First-principles data

HSE06 hybrid DFT gives rubidium dibromoiodate (RbIBr₂) (R3̄m, no. 166) a mean electron effective mass of 0.76 m_e.
HSE06 hybrid DFT predicts that B2 strontium monosulfide (at 1.5 GPa) has a mean electron effective mass of 0.35 m_e.
DFT (PBEsol) gives magnesium tetraboride (MgB₄) (Pnma, no. 62) (+1.2% biaxial strain in the (100) plane) a mean electron effective mass of 0.44 m_e.
mBJ predicts that ZrP₂O₆F₂ (P3̄m1, no. 164) (remark: doubtful) has a mean electron effective mass of 1.74 m_e.
r2SCAN meta-GGA predicts that KZnCoH6 (P312) (at 20 GPa) (remark: doubtful: the gap is so narrow that the bands may be inverted) has a mean electron effective mass of 1.26 m_e.
DFT-LDA predicts that ScInAl₂N₄ (P3m1, no. 156) has a mean electron effective mass of 0.29 m_e.
BEEF-vdW predicts that Cd2Mg3S3Se2 (Imm2) (+1.6% biaxial strain in the (010) plane, other dimensions held) has a mean electron effective mass of 0.20 m_e.
HSE06 hybrid DFT predicts that SrHfGe₂O₆ (F4̄3m, no. 216) (on the lattice of SrHfPb2O6) (remark: doubtful) has a mean electron effective mass of 0.43 m_e.
r²SCAN+D3(BJ) predicts that C9H6CrO3 (P21/m) has a mean electron effective mass of 2.72 m_e.
DFT (PBEsol) predicts that RbNaBa2P2 (P-4m2) has a mean electron effective mass of 0.27 m_e.
DFT (PBEsol) predicts that Hf3ZrO8 (P-4m2) (-1% biaxial strain in the (001) plane) has a mean electron effective mass of 0.97 m_e.
DFT (PBEsol) predicts that Mg₃SeTe₂ (I4̄m2, no. 119) has a mean electron effective mass of 0.19 m_e.
HSE06+D3 gives C₂H₉N₄O₄P (Cc, no. 9) (at 3 GPa) (remark: doubtful) a mean electron effective mass of 3.36 m_e.
HSE06+D3 gives AsOF (Cc, no. 9) (at 8 GPa) a mean electron effective mass of 0.84 m_e.
r2SCAN meta-GGA gives Ba₂PbTe₃ (P3̄m1, no. 164) a mean electron effective mass of 0.30 m_e.
DFT (PBEsol) gives Cu₂SiSe₃ (P2₁/c, no. 14) (-0.75% biaxial strain in the (001) plane) a mean electron effective mass of 0.12 m_e.
r2SCAN meta-GGA gives a 2D sheet of Pb₂SSe (-1.6% biaxial strain in its plane) a mean electron effective mass of 0.15 m_e.
HSE12s gives a 2D sheet of WMoO₆ (+0.8% biaxial strain in its plane) a mean electron effective mass of 0.58 m_e.
r²SCAN+D3(BJ) gives C₁₀H₈BrN₃O₂ (P2₁/m, no. 11) (-2% biaxial strain in the (001) plane) (remark: doubtful) a mean electron effective mass of 7.84 m_e.
HSE06 hybrid DFT predicts that Sb4N6O (Pnnm) has a mean electron effective mass of 0.28 m_e.
HSE06+D3(BJ) predicts that C10H10F6IN2P (C2/m) (-1.5% biaxial strain in the (100) plane) (remark: doubtful) has a mean electron effective mass of 2.22 m_e.
DFT-LDA predicts that carbon diselenide (CSe₂) (Pa3̄, no. 205) (at 1.5 GPa) has a mean electron effective mass of 1.49 m_e.
r²SCAN+D3(BJ) predicts that Bi₄S₃Te₃ (Cm, no. 8) (+3% biaxial strain in the (0001) plane, other dimensions held) has a mean electron effective mass of 0.25 m_e.
HSE06+D3(BJ) gives C₆H₁₀Cl₄N₄Pd (P1̄, no. 2) (remark: doubtful) a mean electron effective mass of 2.23 m_e.